With r²SCAN, we obtain for Zn_i in amorphous La2O3 (defect charge +2, energetically preferred site of each cell, arithmetic mean over cells) (remark: this method missed its lab check; a learned potential made the glass) a first-neighbour distance of the Zn atom of 1.93 Å.

Calculations on Rh(acac)(CO)2 on the Rh(111) surface with a preadsorbed Al coverage of 11.4 nm⁻² (1.57 nm² cell, acac: acetylacetonate) with rev-vdW-DF2 (remark: this method missed its lab check on clean surfaces; the surface itself rearranges; a bond is so stretched that an adsorbate may be little more than its pieces; it may split as it lands; the layer has a lower arrangement that the search missed; the search may have missed a lower arrangement of the layer; it binds differently on the clean surface) yield a shift in adsorption energy vs. the clean surface (positive if weaker) of -0.88 eV.